Computed values

Calculations on Mg3CdZn4O8 (#6) (+3% biaxial strain in the (001) plane) with MACE-MPA-0+D3(BJ) (machine-learned potential) yield a strain energy of 11.55 meV atom⁻¹ and an average in-plane stress (tensile positive) of 4.601 GPa.

With DFT-PBE, we obtain for Mn6Co2CN (P4/mmm) (on the lattice of Mn6Hg2CN) a theoretical bandgap of 0.00 eV.